Calculated properties

ωB97X-D3(BJ) gives gaseous Hf(OMe)4(PH3) (name: tetramethoxo(phosphine)hafnium) a largest O-Hf-P angle of 170 degrees.